Calculated properties

We ran PET-MAD (a learned potential) on a Σ5(310) Cu GB with O_i at site 1 and found that its segregation energy normalized by the number of defects is -1.04 eV, its grain boundary energy is 0.121 J/m² and its excess volume per unit area is 0.685 Å. We ran PET-MAD (a learned potential) on a (10-14) grain boundary in ruthenium doped substitutionally with sulfur at the site of large local atomic volume and found that its segregation energy normalized by the number of defects is -0.474 eV, its grain boundary energy is 1.27 J/m² and its excess volume per unit area is 0.780 Å. When a Σ11(332) grain boundary in Mo with O in hole 1 is calculated with PET-MAD (a learned potential, grain ang: 16, relaxed ang: 12), the segregation energy normalized by the number of defects is -2.46 eV and the excess volume per unit area is 0.394 Å. When the vacancy-containing Σ3(111) Cu grain boundary (large-volume atomic site vacant, 2-fold supercell) is calculated with PET-MAD (a learned potential), the segregation energy normalized by the number of defects is -0.141 eV and the excess volume per unit area is 0.657 Å. When a Σ9(114) grain boundary in W, second form, with B in hole 1 and B in hole 2 and C in hole 3 is calculated with PET-MAD (a learned potential), the segregation energy normalized by the number of defects is -3.12 eV, the grain boundary energy is -0.695 J/m² and the excess volume per unit area is 0.536 Å. When a Σ5(210) grain boundary in Cu with S in hole 1 and its roomy atom taken out and its tight atom taken out is calculated with PET-MAD (a learned potential), the segregation energy normalized by the number of defects is -1.13 eV and the excess volume per unit area is 1.75 Å. When the Ru (11-23) grain boundary (structure 2) with a vacancy at the loose site is calculated with r²SCAN (VASP, on a learned potential's structure, coarse mesh), the segregation energy normalized by the number of defects is -0.515 eV and the grain boundary energy is 3.41 J/m². When a Σ5(210) boundary in cobalt with B occupying interstice 1 and O occupying interstice 2 is calculated with PET-OMATPES (a learned potential), the segregation energy normalized by the number of defects is -1.64 eV, the grain boundary energy is -2.31 J/m² and the excess volume per unit area is 1.43 Å. When the ruthenium (10-11) grain boundary co-doped with carbon (interstitial site 3) and sulfur (tight substitutional site) is calculated with PET-MAD (a learned potential), the segregation energy normalized by the number of defects is -0.0744 eV, the grain boundary energy is 0.217 J/m² and the excess volume per unit area is 2.01 Å. We ran LDA (Quantum ESPRESSO, on a learned potential's structure) on a Σ17(410) Mo GB (variant 2) with C_i in voids 1 and 2 plus O_Mo at the site of small atomic volume and found that its segregation energy normalized by the number of defects is -2.24 eV and its grain boundary energy is -0.438 J/m². We ran PET-MAD (a learned potential) on a Σ9(221) grain boundary in Cu with C in hole 2 and C in hole 3 and found that its segregation energy normalized by the number of defects is -0.283 eV, its grain boundary energy is 0.402 J/m² and its excess volume per unit area is 0.553 Å. When a Σ3(112) grain boundary in W with Si for its tight atom, in a 2-fold cell is calculated with r²SCAN, the segregation energy normalized by the number of defects is -0.387 eV, the grain boundary energy is 0.587 J/m², the excess volume per unit area is 0.625 Å and the specific GB resistivity γ is 1.487 fΩ m². When a 2-fold supercell of the (21-30) ruthenium grain boundary with carbon occupying interstice 1 is calculated with PET-MAD (a learned potential), the segregation energy normalized by the number of defects is -1.22 eV, the grain boundary energy is 1.18 J/m² and the excess volume per unit area is 0.274 Å. When Σ9(114) Mo with S_Mo at the tight GB site is calculated with PET-MAD (a learned potential), the segregation energy normalized by the number of defects is -2.24 eV and the excess volume per unit area is 0.596 Å. When the Rh Σ11(113) GB with B and H co-segregated to interstitial sites 1 and 2 respectively is calculated with r²SCAN, the segregation energy normalized by the number of defects is -0.41 eV, the grain boundary energy is -0.594 J/m², the excess volume per unit area is 0.661 Å and the specific GB resistivity γ is 0.4143 fΩ m². When a Σ11(113) grain boundary in Mo, second form, with C in hole 1 is calculated with PET-MAD (a learned potential), the segregation energy normalized by the number of defects is -1.76 eV, the grain boundary energy is 1.52 J/m² and the excess volume per unit area is 0.206 Å. When a Σ3(111) grain boundary in W with H at interstitial site 1 is calculated with PET-MAD (a learned potential, grain ang: 18, relaxed ang: 13), the segregation energy normalized by the number of defects is -0.963 eV and the excess volume per unit area is 0.401 Å. We ran PET-MAD (a learned potential) on a Ru (10-11) grain boundary with interstitial O at sites 2 and 3 and substitutional O at the tight site in a 3-fold supercell and found that its segregation energy normalized by the number of defects is -0.842 eV, its grain boundary energy is -0.625 J/m² and its excess volume per unit area is 0.590 Å. When a Σ3(111) grain boundary in W with B in hole 1, in a 3-fold cell is calculated with r²SCAN (our DFT code, relaxing), the segregation energy normalized by the number of defects is -3.18 eV, the grain boundary energy is 1.64 J/m² and the excess volume per unit area is 0.409 Å. We ran r²SCAN on a Σ5(310) grain boundary in Co with B in hole 1 and H in hole 2 and H in hole 3 and Si for its tight atom and found that its segregation energy normalized by the number of defects is -0.634 eV, its grain boundary energy is -0.719 J/m², its excess volume per unit area is 0.807 Å and its specific GB resistivity γ is 1.015 fΩ m². We ran PET-MAD (a learned potential) on the Ru(10-15) GB with Cl_i at site 1 and found that its segregation energy normalized by the number of defects is -1.43 eV, its grain boundary energy is 0.976 J/m² and its excess volume per unit area is 0.596 Å. We ran PET-OMATPES (a learned potential) on a Σ19(331) grain boundary in Co, second form, with S in hole 1 and B in hole 3 and found that its segregation energy normalized by the number of defects is -1.90 eV, its grain boundary energy is -0.624 J/m² and its excess volume per unit area is 0.681 Å. When the B-decorated Σ3(112) boundary in Ir (interstitial position 1, 2× supercell) is calculated with PET-MAD (a learned potential), the segregation energy normalized by the number of defects is -1.51 eV, the grain boundary energy is 0.179 J/m² and the excess volume per unit area is 0.302 Å.